Calculated properties

With r2SCAN+rVV10, we obtain for CsI7Zn3 (space group P3m1, No. 156) a theoretical electronic band gap of 2.2 eV.
Calculations on the (001) F18Nb3Ni surface (space group P-1, No. 2) with r2SCAN+rVV10 yield a semilocal ionization energy of 10.28 eV and a semi-local DFT electron affinity (EA) of 9.31 eV.
Calculations on Ca2Se5Tb2 (space group P-3m1, No. 164) with r2SCAN+rVV10 yield a volume per atom of 27 A^3/atom.
With r2SCAN, we obtain for the (0001) surface of SrPd2Sn (space group P63/mmc) an E_surf of 0.9 J m⁻².
With r2SCAN, we obtain for the (010) Cu2NdO4 surface (space group C2/c, No. 15) (on: anion) an E_ads(H) on an anion of -1.63 eV.
With r2SCAN, we obtain for Ni6CuZnN2 (space group Pm-3m) (remark: the magnetic order is undecided) a net magnetic moment μ of 0.1 Bohr magnetons per atom.
Calculations on SnTe (space group P63mc, No. 186) with a fit to the RPA's screening (on r2SCAN's bands) yield a range-separation parameter μ of 1.05 Å⁻¹.
With PBEsol, harmonic, we obtain for UCo3B2 (space group P6/mmm) a lowest Γ-point optical phonon frequency (PBEsol, negative if imaginary) of 126 1/cm, a highest Γ-point phonon frequency without LO-TO splitting (PBEsol) of 660 1/cm, a min ωph(q) over cell-doubling q (PBEsol, < 0 if imaginary) of -131 1/cm, a largest imaginary phonon frequency from PBEsol (shown as negative, 0 if none) of -131 1/cm and an upper edge of the PBEsol phonon spectrum of 720 1/cm.
With HSE06, we obtain for Y3Zr4O12F (space group R3) a theoretical minimum direct band gap of 6.10 eV, a theoretical band gap with SOC of 5.92 eV, a density of 5.76 g cm⁻³ and a ΔE vs. competing phases of 11 meV/atom.
With r2SCAN, we obtain for the (102) Be2GaN5Si2 surface (space group P21, No. 4) an E_surf of 2.3 J m⁻².
Calculations on Pb2Re2O7 (space group Fd-3m) with r2SCAN yield a density of 10.22 g cm⁻³, a ΔE vs. competing phases of 89 meV/atom, an E_coh of 5.13 eV/atom and a DOS at the Fermi level of 0.16 per eV per atom.
Calculations on the (201) Co2PSi surface (space group C2/m, No. 12) (no spin) with r2SCAN yield an E_surf of 1.7 J m⁻².
Calculations on AlCrFeO4 (space group Imma, No. 74) with r2SCAN yield a η_OER of 1.17 V, a free energy change from *OH to *O of 1.06 eV and a free energy of adsorption ΔG_ads of OH of -0.19 eV.
Calculations on GeLa2Pt (space group P21/m, No. 11) with r2SCAN yield a formation energy from the elements of -1.1 eV/atom.
Calculations on beryllium replacing aluminum in chalcopyrite AgAlS2 with r2SCAN+rVV10, against HSE06's band edges yield an acceptor transition level of the dopant relative to the valence-band maximum of 0.59 eV and a depth ΔE of the deepest defect level from the closer of Ec and Ev of 0.59 eV.
With r2SCAN, we obtain for C2S2TlZr3 (space group R-3m, No. 166) a formation energy from the elements of -1.2 eV/atom.
Calculations on a hydrogen interstitial defect in InN5Zr4 (space group R-3m, No. 166) with r2SCAN yield an Eb of one added H atom of -0.37 eV, a V(host + one H atom) − V(host) of 18.1 Å^3 and a change in total cell magnetisation on addition of one hydrogen atom of 0.00 μB.
With r2SCAN+rVV10, we obtain for the (0001) Pt2Ra4Se surface (space group R-3m, No. 166) an E_surf of 0.3 J m⁻².
Calculations on B2GeMn5 (space group I4/mcm, No. 140) with r2SCAN yield a net magnetic moment μ of 1.3 Bohr magnetons per atom.
Calculations on LaLuS3 (space group Pnma, No. 62) with r2SCAN yield a theoretical electronic band gap of 1.0 eV.
Calculations on rhombohedral O3PbZr (space group R3c, No. 161) with r2SCAN yield a bulk modulus B of 82 GPa. Experimentally, O3PbZr (Pbam) has a bulk modulus of 102 GPa.
Calculations on AlCuFO4P (space group P-1, No. 2) with r2SCAN yield a bulk modulus B of 101 GPa.
Calculations on Be13Ra (space group Fm-3c, No. 226) with r2SCAN yield a volume per atom of 11 A^3/atom.
With r2SCAN, we obtain for DyErHoO6Y (space group Ibca, No. 73) a volume per atom of 15 A^3/atom.
With r2SCAN, we obtain for Au2Re2Ta3 (space group I4/mmm, No. 139) a shear modulus μ of 110 GPa and an E of 289 GPa.
Calculations on the (21-31) surface of Zr2WRe3 (space group R-3m) with r2SCAN yield an E_surf of 3.0 J m⁻².
Calculations on AgF8Ta (space group Cmcm, No. 63) with r2SCAN+rVV10 yield a formation energy from the elements of -2.5 eV/atom.
With r2SCAN, we obtain for Ir3ReY2 (space group R-3m, No. 166) a volume per atom of 18 A^3/atom.
Calculations on GaTeI (space group P3m1) with HSE06 yield a theoretical electronic band gap of 1.7 eV.
With r2SCAN, we obtain for Ba2EuZn2 (space group I4/mmm, No. 139) a volume per atom of 36 A^3/atom.
With the study of adsorption in BEEF-vdW (on RPBE's structures), we obtain for the (001) Ni2PdTa surface (space group P21/m, No. 11) a BEEF-vdW ensemble uncertainty in the O adsorption energy of 0.15 eV, a BEEF-vdW ensemble uncertainty in the C adsorption energy of 0.24 eV and a BEEF-vdW ensemble standard deviation of E_ads(C) − E_ads(O) of 0.33 eV.
Calculations on Ga4GeMgP6 (space group C222, No. 21) with r2SCAN yield a shear modulus μ of 49 GPa and an E of 122 GPa.